DFT results

Calculations on near-interface oxygen vacancy in a-Al₂O₃/a-SiO₂ (distance to interface 1 = 3.7 Å, in a-Al₂O₃, Al coordination number 3) with DFT-HSE06 (remark: one site in one model; a metastable level; includes a wider rearrangement of the stack; not converged with the cell's size; a lower structure may be missing; this method missed its lab check; includes rebonding) yield a vertical level above valence band of amorphous Al2O3 (charge +1 to +2) of 2.05 eV, a relaxation energy after the vertical transition (charge +1 to +2) of 2.33 eV and a mass-weighted displacement ΔQ between the charge states (+2/+1) of 6.0 amu^½ Å.